Formula	Symmetry	System	Theory	Remark	Result	lab value
In6Al2SbAs7	Amm2	-	MACE-MPA-0 (machine-learned potential)	-	bulk modulus 54 GPa	-
β-AlNi	-	point defect Si_Al, 1 in 16	GGA-PBE	-	substitution energy 0.41 eV	-
ZnHgO2 (11-20) surface	P3m1, No. 156	10.0 Å film	GGA-PBEsol	-	ionization energy 6.16 eV	-
delafossite CuInO2	R-3m	(11-20) surface, 6.7 Å film	HSE	-	ionization energy 5.40 eV	-
Ni2CuI6	C2/m, No. 12	-	r²SCAN+rVV10	not the ground state	net moment 0.50 μB/atom	-
Zn12SeSTe10	P1, No. 1	-	GGA-PBE	-	hole mass (harmonic mean over directions) 0.231 m_e	-
SnGe	P3m1	Sc substituting for Sn (site 1 of 4), 25% Sc	SCAN	-	calculated gap between filled and empty levels 0.000 eV	-
wurtzite CuCl (10-10) surface	P63mc, No. 186	6.6 Å film	MACE-MPA-0 (machine-learned potential)	-	surface energy 0.01 J/m2	-
HgCdSSe (11-20) surface	R3m, No. 160	8.5 Å film	GGA-PBEsol	-	mean distance to the nearest neighbour 2.511 Å; distance between the film's outermost nuclei 6.939 Å; shortest distance between two atoms 2.476 Å	-
Zn2BVAs4 (100) surface	I-4, No. 82	5.3 Å film	GGA-PBEsol	-	mean distance to the nearest neighbour 2.243 Å; distance between the film's outermost nuclei 4.330 Å; shortest distance between two atoms 2.092 Å	-
GeSiO4	C2	-	GGA-PBEsol	-	calculated widest gap near the Fermi level 4.093 eV; calculated gap between filled and empty levels 4.093 eV	-
LiHg3 (0001) surface	P63/mmc, No. 194	7.2 Å film	r²SCAN	-	work function 3.82 eV	-
Al2PdPt	P4/mmm, No. 123	-	GGA-PBEsol	-	density of states within about 0.4 eV of the Fermi level 0.335 states/eV per atom	-
AlInAsSb	R3m, No. 160	neutral point defect V_In, 28-atom cell, from the pure elements	GGA-PBEsol	-	defect formation energy 3.29 eV	-
Zn3Pt3Ge2	Pm, No. 6	point defect Mg_Zn (next to 5 Pt and 1 Zn), 1 in 12	r²SCAN	-	density of states within about 0.4 eV of the Fermi level 0.304 states/eV per atom	-
Ni2GeSi	Pmc21, No. 26	-	DFT-LDA	-	density of states within about 0.2 eV of the Fermi level 0.269 states/eV per atom	-
NbTaSc2N4 (11-20) surface	P-6m2, No. 187	7.7 Å film	GGA-PBE	-	work function 3.42 eV	-
NiMnCoCu	P4mm, No. 99	-	GGA-PBE	-	volume 11.4 Å³/atom	-
SnSi3	Fmm2	(010) surface, 19.3 Å film, hydrogen-capped	HSE06@PBE	-	calculated smallest direct gap 1.065 eV	-
MoWTe4	Pm, No. 6	two-dimensional crystal, 1 layer	PBE+D3(BJ)	-	mean distance to the nearest neighbour 2.741 Å; height between the outermost atoms 4.171 Å; lattice constant a 3.435 Å; lattice constant b 6.282 Å	-
Sn2Pd2TaSc (11-20) surface	R3m, No. 160	4.5 Å film	MACE-MPA-0 (machine-learned potential)	-	surface energy 1.20 J/m2	-
chalcopyrite GaAgS2	-	neutral point defect Ag_Ga, 32-atom cell, from the pure elements	revPBE	doubtful: it includes the strain energy of another functional's geometry	defect formation energy 2.95 eV	-
InIrLi2	F-43m, No. 216	-	GGA-PBEsol	-	lattice constant a 6.238 Å	-
MgO	Fm-3m	(001) surface, 8.3 Å film	PW91	-	ionization energy 5.28 eV	MgO (Fm-3m): ionisation energy 6.7 eV (MIES)